Calculated properties

Q: What does SevenNet-l3i5 (machine-learned potential) give for CdAlBiTe (No. 8)?
A: The mean atomic volume is 34.9 A^3/atom.

Q: What does PBEsol give for a neutral indium vacancy (site 2 of 3) in ScIn₃S₆ (No. 11) (40-atom cell, μi = μi(pure element))?
A: The defect formation energy is 2.90 eV.

Task: estimate the DD-r²SCANH result for CaCu2SiS4 (I-42m).
Answer: calculated widest gap in the density of states around EF 3.158 eV and calculated energy of the lowest unoccupied state relative to the highest occupied state 3.158 eV

Q: What does LDA give for the (100) surface of Tl₄InBr₅ (No. 87) (5.2 Å thick)?
A: The EA is 3.18 eV.

Q: What does MACE-MPA-0 (machine-learned potential) give for Fe substituting for Cu (6-fold site) in Co3Cu3S8 (R-3m) (1 in 6)?
A: The ΔE_sub is -1.40 eV.

Q: What does PBEsol give for the (110) surface of Ir4Rh5 (I4/mmm) (11.4 Å film)?
A: The density of states within about 0.2 eV of the Fermi energy is 1.162 states/eV per atom.

Q: What does PBEsol give for MnAl5 (P6322)?
A: The unit cell dimension a is 4.756 Å, the cell length c is 8.667 Å, the ρ_calc is 3.714 g/cm^3, the average nearest-neighbor distance ⟨dNN⟩ is 2.676 Å and the shortest interatomic distance is 2.667 Å.

Q: What does HSE06 give for a (100) film of SrZn2As2 (about 8 Å thick (on the ordered crystal's own axes), with P for the outermost As)?
A: The calculated band gap is 0.48 eV.

Q: What does HSE06 give for the (110) surface of AgAlO2 (I-42d) (5.2 Å film)?
A: The average nearest-neighbor distance ⟨dNN⟩ is 1.819 Å, the distance between the top and bottom atomic planes of the slab is 4.245 Å and the shortest interatomic distance is 1.673 Å.

Task: estimate the PET-OMat-S+D3(BJ) (machine-learned potential) result for AuPS₂ (No. 6).
Answer: bulk elastic modulus 29 GPa

Task: estimate the rev-vdW-DF2 result for Cu₂RuBr₆ (No. 148).
Answer: mean atomic volume 23.7 A^3/atom

Q: What does HSE12 give for the (001) surface of Nb₄GeSe₈ (No. 216) (10.4 Å thick)?
A: The EA is 4.37 eV.